We ran r²SCAN on La2Ni4InSi3 (P-4m2) (-3% uniaxial deformation along [100]) and found that its average volume per atom is 16.9 Å³ per atom.
We ran HSE06+D3(BJ) on LuCuP2Se6 (P-31c) and found that its calculated lowest direct bandgap is 2.030 eV.
When ScIn2Te4 (Imma) is calculated with SevenNet-l3i5 (machine-learned potential), the bulk elastic modulus is 29 GPa.
When Ba2SrCaS4 (P2/m) is calculated with LDA, the average volume per atom is 27.4 Å³ per atom.